DFT results

According to DFT (r2SCAN), the NiCoRu(010) surface (Pmm2) (film 5.3 angstroms in thickness) (remark: doubtful: it includes the strain energy of another functional's geometry) has a surface energy γ of 2.77 J/m^2.
According to DFT (r2SCAN), the BiCaO$_2$Cl(010) surface (P2$_1$/m) (film 10.2 angstroms in thickness) has a surface energy γ of 0.63 J/m^2.
According to DFT (PBEsol), the PtTa$_8$(100) surface (I4/mmm) (film 14.4 angstroms in thickness) has a surface energy γ of 3.40 J/m^2.
According to MACE-MPA-0 (machine-learned potential), the GaCoMnNb(110) surface (F$\bar{4}$3m) (film 6.2 angstroms in thickness) has a surface energy γ of 1.75 J/m^2.
According to DFT (r2SCAN), the Ga$_2$ZnY$_3$(10$\bar{1}$0) surface (P$\bar{3}$m1) (film 12.9 angstroms in thickness) has a surface energy γ of 1.23 J/m^2.
According to hybrid DFT (HSE06), the VAgK$_2$S$_4$(010) surface (Fddd) (film 6.4 angstroms in thickness) has a surface energy γ of 0.17 J/m^2.
At the DFT (r2SCAN) level, the TaCuRb$_2$Se$_4$(010) surface (Fddd) (film 13.8 angstroms in thickness) shows a surface energy γ of 0.24 J/m^2.
According to DFT (PBEsol), the (100) surface of Mg2HgZn2Se5 (I-4m2) (6.2 Å film) has a surface energy γ of 0.42 J/m^2.
According to DFT (r2SCAN), the InAu$_3$Pd(110) surface (Cmcm) (film 8.0 angstroms in thickness) has a surface energy γ of 1.17 J/m^2.
At the rev-vdW-DF2 level, the ThCr2Si2-type Ru$_2$BaAs$_2$(101) surface (film 3.9 angstroms in thickness) shows a surface energy γ of 1.33 J/m^2.
At the hybrid DFT (HSE06) level, the (110) surface of V2CoPd (P4/mmm) (7.4 Å film) (remark: doubtful: it includes the strain energy of another functional's geometry) shows a surface energy γ of 2.37 J/m^2.
According to WC, the L12-ordered CuAu$_3$(311) surface (film 3.6 angstroms in thickness) (remark: doubtful: it includes the strain energy of another functional's geometry) has a surface energy γ of 1.62 J/m^2.
At the HSEsol level, the Ga$_2$Rh$_3$Mn(11$\bar{2}$0) surface (P$\bar{3}$m1) (film 4.2 angstroms in thickness) (remark: doubtful: it includes the strain energy of another functional's geometry) shows a surface energy γ of 2.16 J/m^2.
According to MACE-MPA-0 (machine-learned potential), the (010) surface of LaNi2Al5 (Immm) (7.0 Å film) has a surface energy γ of 1.47 J/m^2.
According to DFT-LDA, the In$_2$ZnZr$_3$(110) surface (P4/mmm) (film 8.7 angstroms in thickness) (remark: doubtful: it includes the strain energy of another functional's geometry) has a surface energy γ of 1.63 J/m^2.
At the hybrid DFT (HSE06) level, the (11-20) surface of BaIrPdO6 (P312) (7.8 Å film) (remark: doubtful: it includes the strain energy of another functional's geometry) shows a surface energy γ of 1.06 J/m^2.
According to HISS, the (110) surface of IrPdCuGa (F-43m) (4.2 Å film) (remark: doubtful: it includes the strain energy of another functional's geometry) has a surface energy γ of 1.77 J/m^2.
According to DFT (r2SCAN), the HgCd$_2$Te$_3$(010) surface (Imm2) (film 20.7 angstroms in thickness) has a surface energy γ of 0.26 J/m^2.
At the DFT (r2SCAN) level, the MnV$_{10}$(100) surface (C2/m) (film 13.7 angstroms in thickness) shows a surface energy γ of 2.99 J/m^2.
At the PET-OMAD-S (machine-learned potential) level, the Sc$_8$C$_2$N$_3$(110) surface (C2/m) (film 5.5 angstroms in thickness) shows a surface energy γ of 1.35 J/m^2.
At the WC level, the MoSc$_2$O$_6$(001) surface (P4$_2$/mnm) (film 18.5 angstroms in thickness) (remark: doubtful: it includes the strain energy of another functional's geometry) shows a surface energy γ of 1.36 J/m^2.
At the vdW-DF-cx level, the Y$_2$MgBaO$_5$(100) surface (Immm) (film 5.6 angstroms in thickness) (remark: doubtful: it includes the strain energy of another functional's geometry) shows a surface energy γ of 1.57 J/m^2.
At the PET-OMAD-S (machine-learned potential) level, the BaSiSe$_3$(001) surface (C2/m) (film 16.0 angstroms in thickness) shows a surface energy γ of 0.11 J/m^2.
At the r2SCAN+SOC level, the Y$_2$C(001) surface (Fd$\bar{3}$m) (film 12.8 angstroms in thickness) shows a surface energy γ of 0.92 J/m^2.